Within PBEsol, KYbBr$_{3}$ (Pm$\bar{3}$m) is found to have an atomic volume of 34.2 Å³ per atom.
Na$_{2}$ZnSiSe$_{4}$ (I$\bar{4}$2m) was studied in PET-MAD-S 1.6 (machine-learned potential), where its atomic volume equals 26.1 Å³ per atom.
Within SevenNet-0 (machine-learned potential), Y$_{3}$Pt$_{2}$Ni$_{3}$ (P$\bar{6}$2m) is found to have a second-order elastic constant C$_{44}$ of 38.47 GPa, a polycrystalline Poisson's ratio ν (Hill average) of 0.387, a polycrystalline P-wave velocity of 4.181 km s⁻¹, a v$_{t}$ (polycrystal) of 1.792 km s⁻¹ and a θ$_{D}$ from elastic constants of 226.4 K.
Within BLYP, LiZrIrSn (F$\bar{4}$3m) is found to have a second-order elastic constant C$_{44}$ of 80.18 GPa, a polycrystalline Poisson's ratio ν (Hill average) of 0.297, a polycrystalline P-wave velocity of 4.660 km s⁻¹, a v$_{t}$ (polycrystal) of 2.502 km s⁻¹ and a θ$_{D}$ from elastic constants of 318.2 K.
LiScNiSi (F$\bar{4}$3m) was studied in r²SCAN, where its E$_{form}$ equals -0.67 eV atom⁻¹.
Within HSE06+D3(BJ), Hf$_{4}$Ni$_{4}$BiSb$_{3}$ (Pmm2) is found to have a mean density of states in a window of roughly ±0.4 eV centred on E$_{F}$ of 0.442 states/eV per atom.
Within HSE06, Y5ScRh3Pd3 (Imm2) is found to have a computed energy gap of 0.00 eV.
ZrPtGe2 (P4/nmm) (at 4 GPa) was studied in PBEsol, where its atomic volume equals 16.5 Å³ per atom.
Ti4ReCo (Cmmm) was studied in HSE06, where its mean density of states in a window of roughly ±0.2 eV centred on E$_{F}$ equals 0.824 states/eV per atom, its isotropic shear modulus μ (Hill approximation) equals 87.54 GPa, its aggregate Young's modulus Y (VRH) equals 225.0 GPa, its polycrystalline Poisson's ratio ν (Hill average) equals 0.285, its polycrystalline P-wave velocity equals 5.984 km s⁻¹ and its v$_{t}$ (polycrystal) equals 3.280 km s⁻¹.
Within GW (G0W0 from HSE06), In$_{3}$GaP$_{3}$As (Amm2) is found to have a computed lowest direct bandgap of 1.165 eV.
Within LDA+SOC, NaCl-type lutetium bismuthide (uniaxially strained by -1.5% along [001], zero transverse strain) is found to have a mean density of states in a window of roughly ±0.2 eV centred on E$_{F}$ of 0.189 states/eV per atom and a Fermi velocity averaged over the Fermi surface of 6.865 10⁵ m/s.
Within r²SCAN, WV3O8 (Cmmm) is found to have a cell length a of 6.475 Å, a b-axis lattice constant of 6.567 Å, a unit-cell parameter c of 5.842 Å, a mass density of 6.213 g/cm³, an average nearest-neighbor distance ⟨d$_{NN}$⟩ of 1.924 Å and a minimum first-shell coordination distance d$_{min}$ of W of 1.930 Å.
Cd$_{6}$S$_{2}$SeTe$_{3}$ (P3m1) (under uniaxial strain of +2% in the [0001] direction) was studied in HSE06, where its atomic volume equals 31.1 Å³ per atom.
PbMn$_{2}$F$_{6}$ (P$\bar{3}$1m) (ferromagnetic order) was studied in PBEsol, where its highest spin moment of any atom equals 4.540 μB.
Mo2Co3Si4 (Imm2) (+2.4% biaxial strain in the (001) plane) was studied in PBEsol, where its mean density of states in a window of roughly ±0.2 eV centred on E$_{F}$ equals 0.760 states/eV per atom, its strain energy per atom equals 15.85 meV atom⁻¹ and its average in-plane stress (σ$_{xx}$ + σ$_{yy}$)/2 (tensile > 0) equals 7.783 GPa.
Within SCAN+rVV10, HgHfN$_{2}$ (P3m1) is found to have a hole effective mass (harmonic mean over directions) of 0.269 m0.